First-principles data

Formula; Space group; Functional; Remark; Result
hexagonal Au₃Pd₂Y₃; P6̄2m, no. 189; DFT-r2SCAN; -; "shortest Pd–Au distance 2.86 angstrom; shortest Y–Pd distance 2.91 angstrom"
tetragonal AuNiFe₂N; P4/mmm, no. 123; DFT-r2SCAN; -; formation energy per atom -0.1 eV per atom
cubic Rh₇Ca₄Sb₆; Im3̄m, no. 229; DFT-r2SCAN; -; "stiffness matrix element C11 184 GPa; stiffness matrix element C12 70.2 GPa; stiffness matrix element C44 70.6 GPa"
hexagonal Zn₆ZrSc; P6̄m2, no. 187; DFT-r2SCAN; metallic, and in good metals electrons carry most of the heat; "electronic contribution to the thermal conductivity (WF law, PBEsol, 300 K) 28 W/(m K); K/G 3.66; longitudinal acoustic velocity 4.47 km s⁻¹; transverse acoustic velocity 2.00 km s⁻¹; average speed of sound 2.26 km s⁻¹; TD 267 K; theoretical minimum κL 0.74 W/(m K)"
orthorhombic Ba₂Rb₂CsBr₇; Imm2, no. 44; r²SCAN+rVV10; -; atomic volume 46 A^3/atom
tetragonal InLi₂Br₃; P4̄m2, no. 115; r²SCAN+rVV10; -; "shortest Li–Br distance 2.49 angstrom; shortest In–Br distance 3.43 angstrom"
tetragonal BiMgBaSb; I4/mmm, no. 139; r²SCAN+rVV10; -; "reflectivity at 450 nm 41 %; reflectivity at 550 nm 29 %; reflectivity at 633 nm 23 %; reflectivity at 650 nm 22 %"
Li5Cu(PO4)2; Pm; DFT-HSE06; -; calculated band gap Eg 4.2 eV
rhombohedral Tc₂Ba₆ON₆; R3̄, no. 148; DFT-r2SCAN; -; "ωp 0.71 eV; square root of the mean-square Fermi velocity 1.04 ×10⁵ m/s; λ × ρ0 114 ×10⁻¹⁶ Ω m²; min. plasma freq. 0.61 eV; maximum plasma energy ħω_p 0.87 eV; best-axis ρλ 79.6 ×10⁻¹⁶ Ω m²"
trigonal Ga₃ZnY₂; P3m1, no. 156; DFT-r2SCAN; -; "interband ε2 at 0.5 eV 52; interband ε2 at 0.75 eV 24; interband ε2 at 1 eV 26; interband ε2 at 1.25 eV 27; interband ε2 at 1.5 eV 19; interband ε2 at 2 eV 21"
tetragonal C₁₂H₁₆AgBF₄N₄O₂; P4̄, no. 81; r²SCAN+rVV10; -; "F 2p PDOS per atom integrated over occupied states 5.6; centroid of the occupied F 2p PDOS (E_VBM = 0) -3.84 eV"
tetragonal MoNbMnO₆; P4₂nm, no. 102; r²SCAN+U; -; "electron effective mass for density of states calculations 6.3 m0; Nc at 300 K 3.9e+20 cm⁻³; CB1–CB2 separation within the CBM spin channel 0.00 eV; valence-band hole effective mass 1.6 m0; m*_DOS,h 5.0 m0; NV (300 K) 2.8e+20 cm⁻³"